Calculated properties

Li4CrRhO6 (space group P1) was studied in r2SCAN+U, where its nearest neighbours (Cr–O) equals 1.86 Å, its nearest neighbours (Rh–O) equals 1.95 Å and its nearest neighbours (Li–O) equals 2.02 Å.